HSE06 on r2SCAN geometries run on silicon (#227), Cu on an interstitial site at the 90° Lomer dislocation, Burgers vector 1/2⟨110⟩, line along ⟨110⟩, glide plane (001), core structure: 5/7 ring, one defect per 15.4 Å of line (remark: not checked against measurements; the crystal between the cell's cores is strongly sheared) finished: most stable charge state (at the core, Fermi level at mid-gap) = 1 e, most stable charge state (in the bulk, Fermi level at mid-gap) = 1 e, transition level above the bulk valence band (+1/0, at the core) = 0.73 eV, transition level above the bulk valence band (0/-1, at the core) = 0.87 eV, transition level above the bulk valence band (+1/0, in the bulk) = 1.05 eV